Calculated properties

At the PET-OMat-S (machine-learned potential) level, S2TeZn3 (space group P3m1) shows a lowest zone-centre optic mode frequency (negative when imaginary) of 42.70 cm⁻¹.
At the DFT-PBEsol level, Lu2FeAlO6 (space group I4/m) (remark: not the ground state) shows a heat of formation of -2.76 eV per atom.